First-principles data

gas-phase reaction Mo(NtBu)2F2 → Mo(NtBu)2F + F by a collision-limit estimate on ωB97M(2)//PBE0-D3(BJ) (remark: not checked against measurements) => maximum possible log10 k∞ at 200 °C, k∞ in s⁻¹ -40.3, maximum possible log10 k∞ at 300 °C, k∞ in s⁻¹ -30.1, maximum possible log10 k∞ at 400 °C, k∞ in s⁻¹ -23.0
gas-phase reaction SbH2(NH2) → SbH2 + NH2 by a collision-limit estimate on r²SCAN-D4//PBE0-D3(BJ) (remark: not checked against measurements) => maximum possible log10 k∞ at 200 °C, k∞ in s⁻¹ -8.6, maximum possible log10 k∞ at 300 °C, k∞ in s⁻¹ -4.1, maximum possible log10 k∞ at 400 °C, k∞ in s⁻¹ -0.9
the gas-phase reaction Si(CH2Ph)Cl3 → SiCl3 + CH2Ph by a collision-limit estimate on CCSD(T)//PBE0-D3(BJ) (remark: not checked against measurements) => maximum possible log10 k∞ at 200 °C, k∞ in s⁻¹ -17.7, maximum possible log10 k∞ at 300 °C, k∞ in s⁻¹ -11.1, maximum possible log10 k∞ at 400 °C, k∞ in s⁻¹ -6.5
gas-phase reaction SeF2 → SeF + F by a collision-limit estimate on ωB97M-V//PBE0-D3(BJ) (remark: not checked against measurements) => maximum possible log10 k∞ at 200 °C, k∞ in s⁻¹ -22.0, maximum possible log10 k∞ at 300 °C, k∞ in s⁻¹ -15.3, maximum possible log10 k∞ at 400 °C, k∞ in s⁻¹ -10.6